Calculations on Ti8Ru6CuAg (Fmm2) with DFT-PBEsol yield an average DOS within approximately ±0.4 eV of the Fermi level of 0.635 states/eV per atom and a mixing enthalpy with respect to Fmmm Ti$_{4}$Ru$_{3}$Cu and Fmmm Ti$_{4}$Ru$_{3}$Ag of 0.013 meV per atom.
Calculations on AuHf₃N (R-3m) with r2SCAN+SOC yield an average DOS within approximately ±0.4 eV of the Fermi level of 0.541 states/eV per atom.
Calculations on a Nb-for-S substitution in SO$_{3}$ (P2$_{1}$/c) (sublattice concentration 1/8) with DFT-PBEsol yield a M$_{tot}$ per cell of 1 Bohr magnetons and a largest local magnetic moment (spin contribution) of 0.773 Bohr magnetons.
Calculations on NiCu4Al2 (Cm) with DFT-r2SCAN yield an average DOS within approximately ±0.2 eV of the Fermi level of 0.315 states/eV per atom.
With optPBE-vdW, we obtain for a neutral missing Ag atom (site 2 of 3) in intermetallic CaAg$_{6}$Al$_{6}$ (C2/m) (26-atom supercell, referenced to the pure elements) (remark: doubtful: it includes the strain energy of another functional's geometry) an energy of formation of 0.7 eV.
Calculations on a neutral missing H atom (site 3 of 3) in strontium magnesium hydride (SrMg$_{2}$H$_{6}$) (P4/mmm) (72-atom supercell) with GW (G0W0 from r2SCAN) yield a theoretical E$_{LUMO}$ − E$_{HOMO}$ of 2.284 eV.
Calculations on a neutral missing Ag atom (next to 11 Ag and 1 Rh) in intermetallic RhAg$_{8}$ (I4/mmm) (27-atom supercell) with DFT-r2SCAN yield an average DOS within approximately ±0.4 eV of the Fermi level of 0.454 states/eV per atom.
With DFT (LDA), we obtain for a Bi-for-Se substitution (site 4 of 6) in TiHf$_{3}$S$_{2}$Se$_{6}$ (P3m1) (sublattice concentration 1/18) (remark: doubtful: it includes the strain energy of another functional's geometry) a substitution energy of 2.6 eV.
With HSE12, we obtain for the (010) surface of cadmium mercury telluride (Cd$_{2}$HgTe$_{3}$) (Imm2) (13.8 Å slab) a theoretical VBM–CBM gap of 1.8 eV.
Calculations on Pb substituting for In in Hf2TiInC (P2/m) (1 in 6) with DFT-PBEsol (remark: doubtful: it relaxed to a cell whose proportions differ from the given one's by over 8%) yield an average DOS within approximately ±0.4 eV of the Fermi level of 0.634 states/eV per atom.
Calculations on a P-for-O substitution in ScBa$_{2}$SbO$_{6}$ (Fm$\bar{3}$m) (sublattice concentration 1/24) with DFT (LDA) (remark: doubtful: it includes the strain energy of another functional's geometry) yield a substitution energy of 8.3 eV.
With HSEsol, we obtain for intermetallic Ag$_{2}$In$_{3}$(100) (C2/m) (9.0 Å slab) an average DOS within approximately ±0.2 eV of the Fermi level of 0.339 states/eV per atom.